First-principles data

According to transition-state theory on optB88-vdW//r2SCAN+rVV10, HfCl4 adsorbed on a full inhibitor layer of trimethoxy(propyl)silane (bound by Si(nPr)(OMe)3 + H* → SiC5H13O2* + CH4O; 2.8 per nm²), less one molecule per cell, on amorphous SiO2 with 4.1 OH/nm² (1.45 nm² cell, gas at 10 Pa) (remark: not checked against measurements; one patch of a glass that a learned potential made; the slab has a lower form; with estimated vibrations) has a log10(equilibrium coverage) of the molecularly adsorbed species at 250 °C, as a fraction of sites and with reactions neglected of -0.6. At the transition-state theory on optB88-vdW//r2SCAN+rVV10 level, (1-ethyl-1,4-cyclohexadiene)(ethylbenzene)ruthenium adsorbed on Ru (0001), bare (1.01 nm² cell, gas at 10 Pa) (remark: not checked against measurements; crowded by its periodic images; the adsorbed molecule has a nearly broken bond) shows a log10(equilibrium coverage) of the molecularly adsorbed species at 250 °C, as a fraction of sites and with reactions neglected of 0.0. At the transition-state theory on ωB97M-V//r2SCAN+rVV10 level, tricarbonyl(cycloheptatriene)molybdenum adsorbed on a full inhibitor layer of ethanol (bound by EtOH + OH* → C2H5O* + H2O; 5.4 per nm²) on amorphous Al2O3 with 7.2 OH/nm² (1.11 nm² cell, gas at 10 Pa) (remark: not checked against measurements; one patch of a glass that a learned potential made; the slab has a lower form; with estimated vibrations) shows a log10(equilibrium coverage) of the molecularly adsorbed species at 250 °C, as a fraction of sites and with reactions neglected of -7.5. At the transition-state theory on optB88-vdW//r2SCAN+rVV10 level, bis(ethylbenzene)molybdenum adsorbed on a full inhibitor layer of acetic acid (bound by AcOH + NH2* → C2H3O2* + NH3; 4.3 per nm²) on amorphous Si3N4 surface with 4.3 NH2 nm⁻² and 4.3 NH nm⁻² (1.16 nm² cell, gas at 10 Pa) (remark: not checked against measurements; crowded by its periodic images; one patch of a glass that a learned potential made; the slab has a lower form; with estimated vibrations) shows a log10(equilibrium coverage) of the molecularly adsorbed species at 250 °C, as a fraction of sites and with reactions neglected of -3.6. According to transition-state theory on rev-vdW-DF2//r2SCAN+rVV10, tricarbonyl(trimethylenemethane)ruthenium adsorbed on dimerized (100) face of Si0.5Ge0.5 (2×1 reconstruction, every dimer atom singly H-terminated) (1.22 nm² cell, gas at 10 Pa) (remark: not checked against measurements; one random arrangement of the alloy) has a log10(equilibrium coverage) of the molecularly adsorbed species at 250 °C, as a fraction of sites and with reactions neglected of -10.0. At the transition-state theory on optB88-vdW//r2SCAN+rVV10 level, MoCl5 adsorbed on a full inhibitor layer of 1,2,4-triazole (bound by triazole → C2H3N3*; 2.7 per nm²), less one molecule per cell, on W (110), bare (1.48 nm² cell, gas at 10 Pa) (remark: not checked against measurements; with estimated vibrations) shows a log10(equilibrium coverage) of the molecularly adsorbed species at 400 °C, as a fraction of sites and with reactions neglected of 0.0. At the transition-state theory on rev-vdW-DF2//r2SCAN+rVV10 level, phenylphosphonic acid adsorbed on bare Mo(110) (1.12 nm² cell, gas at 10 Pa) (remark: this method missed its lab check on desorption) shows a log10(equilibrium coverage) of the molecularly adsorbed species at 250 °C, as a fraction of sites and with reactions neglected of 0.0. At the transition-state theory on optB88-vdW//r2SCAN+rVV10 level, RuO4 adsorbed on a full inhibitor layer of pyrrole (bound by pyrrole → C4H4N* + ½ H2; 3.9 per nm²) on bare TiN(100) (1.78 nm² cell, gas at 10 Pa) (remark: not checked against measurements; the inhibitors move aside, over an unknown barrier; with estimated vibrations) shows a log10(equilibrium coverage) of the molecularly adsorbed species at 250 °C, as a fraction of sites and with reactions neglected of 0.0. At the transition-state theory on HSE06-D3(BJ)//r2SCAN+rVV10 level, HfCl4 adsorbed on a full inhibitor layer of aniline (bound by aniline + OH* → C6H6N* + H2O; 2.3 per nm²), less one molecule per cell, on hydroxylated monoclinic ZrO2 (-111) surface with a bridging OH density of 4.5 nm⁻² (1.33 nm² cell, gas at 10 Pa) (remark: not checked against measurements; with estimated vibrations) shows a log10(equilibrium coverage) of the molecularly adsorbed species at 250 °C, as a fraction of sites and with reactions neglected of 0.0. According to transition-state theory on r2SCAN+rVV10, ZrCl4 adsorbed on amorphous HfO2 with 6.7 OH per nm² (1.19 nm² cell, gas at 10 Pa) (remark: not checked against measurements; includes a surface proton's move; one patch of a glass that a learned potential made) has a log10(equilibrium coverage) of the molecularly adsorbed species at 250 °C, as a fraction of sites and with reactions neglected of 0.0. According to transition-state theory on rev-vdW-DF2//r2SCAN+rVV10, HfCl4 adsorbed on disordered RuO2/Ru(0001) with 3.8 OH nm⁻², a stand-in for ruthenium's native oxide (1.57 nm² cell, gas at 10 Pa) (remark: not checked against measurements; includes a change of the surface's moments; its electronic state is in doubt; one patch of a glass that a learned potential made) has a log10(equilibrium coverage) of the molecularly adsorbed species at 250 °C, as a fraction of sites and with reactions neglected of 0.0. According to transition-state theory on optB88-vdW//r2SCAN+rVV10, MoOF4 adsorbed on amorphous WO3 with 4.1 × 10¹⁴ OH/cm² (model of W native oxide) (1.46 nm² cell, gas at 10 Pa) (remark: not checked against measurements; one patch of a glass that a learned potential made) has a log10(equilibrium coverage) of the molecularly adsorbed species at 250 °C, as a fraction of sites and with reactions neglected of -4.5.